At the r2SCAN level, YZr2CuGa2 (Cmcm) shows a calculated density of 6.51 g/cm³, a decomposition energy ΔE_d (compound minus competing phases) of 44 meV/atom, an E_coh of 4.70 eV/atom and a D(E_F) of 0.75 per eV per atom.